Computed values

r2SCAN+rVV10 run on bare C54-TiSi2(001), surface Ti atom (bonded to 8 Si, and to Cl of the adsorbate; 0.1 Å above the adsorbate-free surface's top heavy atom) beside intact adsorbed AlMe2Cl, coverage 0.64 per nm² (remark: the thin slab distorts; the surface is metastable, as it has a lower form; at best metastable, as a reacted form is lower) finished: shortest bond length Ti-Si = 2.58 Å, longest bond length Ti-Si = 2.92 Å, bond length Ti-Cl (to the adsorbate) = 2.53 Å